Calculated properties

We ran scalar-relativistic CCSD(T) on an isolated neutral Li–N atom pair (most stable electronic state found, E = 0 for the dissociated atoms) (remark: not checked against measurements) and found that its interaction energy (1.2 Å apart) is 2.170 eV, its interaction energy (1.3 Å apart) is 0.581 eV, its interaction energy (1.4 Å apart) is -0.384 eV and its interaction energy (1.5 Å apart) is -0.932 eV.

We ran DFT (r2SCAN) on an interstitial O2 molecule in amorphous In-Ga-Zn oxide (In:Ga:Zn = 3:1:1) (at a site beside a void where it rests at charge 0 as a triplet O2 molecule, with O bonded to In at 2.59 Å, and O bonded to no metal, Fermi level at the conduction band minimum, against O2 gas) (remark: a learned potential made the glass; not checked against measurements, and a related check on crystals missed; without dispersion; one site in one model; in a larger cell the conduction band may take its electrons; includes a lasting rearrangement of the glass) and found that its formation energy (charge -2) is 0.42 eV.

When an O atom (neighbours Zn at 1.95 Å (which has 4 O), In at 2.04 Å (5 O), In at 2.08 Å (5 O); 3.53 Å from the defect) at an O vacancy holding one H (charge -1; as H on metal; the missing O was bonded to 1 In, 1 Ga and 2 Zn; nearest metals Zn at 1.9 Å, Ga at 1.9 Å, Zn at 2.4 Å, In at 3.2 Å and Ga at 3.4 Å) in a-InGaZnO (In:Ga:Zn = 3:1:2) is calculated with DFT (r2SCAN) (remark: such values missed their lab check; a learned potential made the glass; it may ionize in a larger cell; metals trap two of the electrons, and in HSE06 such forms are almost never as stable as charge +1), the quadrupole coupling C_Q of ¹⁷O is 5.46 MHz and the field-gradient asymmetry η is 0.14.

We ran DFT-PBEsol on cation-anion co-doped Hf0.5Zr0.5O2 (Nb on 12.5% of metal sites, N on 6.25% of anion sites) in the antipolar orthorhombic Pbca phase (zero stress, one Hf14Zr14Nb4O60N4 special quasirandom structure (SQS)) (remark: not checked against measurements) and found that its energy relative to the polar Pca21 phase is -5.0 meV per formula unit.

When the exit-channel complex of the gas-phase SiHCl3 + NH2 → SiCl3 + NH3 abstraction (doublet state) is calculated with ωB97X-D3(BJ), the Si-H distance (bond that the reaction breaks) is 2.94 Å, the Si-H Mayer bond order (bond that the reaction breaks) is 0.00, the N-H distance (bond that the reaction forms) is 1.01 Å and the N-H Mayer bond order (bond that the reaction forms) is 0.98.

We ran transition-state theory on r²SCAN+rVV10 on the reaction Ru(tmm)(CO)3 → C7H5O3Ru* + H* (by C-H scission; Ru(tmm)(CO)3 = tricarbonyl(trimethylenemethane)ruthenium) at a full inhibitor layer of ethanol (bound by EtOH → C2H5O* + ½ H2; 5.9 per nm²) on clean Mo(110) surface (10 Pa gas pressure, 1.54 nm² cell) (remark: not checked against measurements; an unconfirmed saddle; the inhibitors move aside, over an unknown barrier; with estimated vibrations) and found that its Arrhenius activation energy of the reaction from the adsorbed state (250 °C) is 0.18 eV, its log10 of the prefactor of the reaction from the adsorbed state in s⁻¹ (250 °C) is 10.6, its log10 of the rate constant of the reaction from the adsorbed state in s⁻¹ (250 °C) is 8.9, its log10 of the reverse rate constant in s⁻¹ (250 °C) is 5.8 and its log10 of the reaction probability per collision (250 °C) is -5.0.

We ran B2GP-PLYP-D3(BJ)//ωB97X-D3(BJ) on the CF3⁻ + HCO⁺ ion-pair channel of gas-phase CF3CHO under electron impact (parent molecule: trifluoroacetaldehyde) (remark: not checked against measurements) and found that its thermochemical threshold energy at 0 K is 9.92 eV.

When cleavage of the Si(OSiH3)–H bond in gas-phase SiH(OSiH3) is calculated with r²SCAN-D4//ωB97X-D3(BJ) (remark: not checked against measurements), the bond dissociation energy at 0 K is 3.00 eV.

We ran hybrid DFT (HSE06) on the F–Li complex (F_O–Li_Zn) in InGaZnO4 (P2/m, #10) (Ga and Zn ordered in rows, charge +1, spin 1/2, on the O site with 3 In and 1 Zn at a mean 2.12 Å, about Cs symmetry, nucleus: O with 2 Ga at 1.97 Å and 1 Li at 2.13 Å, with the most spin) and found that its net p spin on the atom (in its PAW sphere) is 0.660 electrons.

When a Hf-for-Ge substitution in α-quartz GeO2 is calculated with DD-RSH-CAM (remark: this charge state isn't settled), the distance from the Hf atom to its nearest neighbour, O (charge +4) is 1.86 Å, the displacement of the Hf atom from the lattice site (charge +4) is 2.14 Å, the distance from the Hf atom to its nearest neighbour, O (charge 0) is 1.92 Å and the displacement of the Hf atom from the lattice site (charge 0) is 0.12 Å.

We ran DD-PBE0 on HSE06 geometries on an oxygen divacancy (V_O–V_O) in baddeleyite-type HfO2 (charge -3, spin 1/2, on the O site with 4 Hf at a mean 2.20 Å and the O site with 4 Hf at a mean 2.20 Å, about Ci symmetry, nucleus: Hf with 7 O at 2.06 to 2.26 Å, 3.37 Å from the atom with the most spin, mean of 2 alike) (remark: hardly checked against measurements for such a metal; the orbital term is left out, and may be large; the isotropic part lacks core polarization) and found that its isotropic ¹⁷⁷Hf hyperfine coupling a is 11.4 MHz and its axial ¹⁷⁷Hf hyperfine coupling b (A∥ = a + 2b) is -0.18 MHz.

We ran transition-state theory on rev-vdW-DF2//r²SCAN+rVV10 on the reaction O-Hf(MeCp)2(OMe)* + H2O → O-Hf(MeCp)2(OH)* + MeOH (co-reactant's ligand exchange; following O-H* + Hf(MeCp)2Me(OMe) → O-Hf(MeCp)2(OMe)* + CH4; the grafted Hf is bonded to one O of the surface) on hydroxylated (101) surface of α-cristobalite SiO2, 4.9 OH nm⁻², all single silanols (slab model with a 1.63 nm² lateral cell) (remark: r2SCAN+rVV10 missed its lab check on barriers; a higher saddle may lie on the way) and found that its log10 of the rate constant of crossing the barrier in s⁻¹ (from the adsorbed state, 300 °C) is 0.8 and its log10 of the rate constant of crossing the barrier in s⁻¹ (from the adsorbed state, 400 °C) is 2.4.